DFT results

compound  symmetry  case  theory  remark  result
trigonal ordered CuIn0.5Al0.5O2  P-3m1  -  r²SCAN  -  formation energy -1.70 eV per atom
epsilon-GaTe  P-6m2  two-dimensional (2D) nanosheet, 2 layers  HSE06@PBE  doubtful  electron affinity 3.73 eV